Task: estimate the transition-state theory on optB88-vdW//r2SCAN+rVV10 (no better than guessing on published processes) result for the initial uptake of trichloro(cyclopentadienyl)hafnium after the inhibitor bis(dimethylamino)dimethylsilane (100 Pa; a layer with a one-molecule gap in each cell wherever it stays) on clean Ru(0001) vs. amorphous HfO2 with 6.7 OH/nm² (precursor pressure of 10 Pa) (remark: r2SCAN+rVV10 missed its lab check on sticking probabilities; first steps on ideal surfaces, not a film's selectivity; one patch of a glass that a learned potential made; this approach missed its lab check on selectivity; uptake on HfO2 may be too high; uptake on Ru(0001) may be too high).
Answer: log10 of the uptake rate on Ru(0001) over that on HfO2 (150 °C) 0.0 and log10 of the uptake rate on Ru(0001) over that on HfO2 (250 °C) 0.0